Calculated properties

* CuMn2O4 (Fd-3m, no. 227), spins parallel: hybrid DFT (HSE06) net moment 0.7 μB/atom